| formula | symmetry | method | result | observed |
|---|---|---|---|---|
| UHfC2 | No. 123 | r2SCAN meta-GGA | ρ 13.06 g/cc; cohesive energy E_c 7.37 eV per atom; Fermi-level density of states 0.545 per eV per atom | - |
| NaNbS2 | No. 194 | r2SCAN meta-GGA | ρ 4.20 g/cc; E_hull (compound itself excluded from the hull) 6 meV/atom; cohesive energy E_c 4.78 eV per atom | - |
| Tl2HfBr6 | No. 225 | r2SCAN+rVV10 | ρ 6.28 g/cc; E_hull (compound itself excluded from the hull) 11 meV/atom; cohesive energy E_c 3.60 eV per atom | - |
| V2O5 | Pbcm | r2SCAN+rVV10 | ρ 4.27 g/cc; E_hull (compound itself excluded from the hull) 29 meV/atom; cohesive energy E_c 5.92 eV per atom | V2O5 (Pmmn): density 3.352 g/cm³ (295.75 K, pyknometry), cohesive energy 5.6292 eV per atom (0 K) |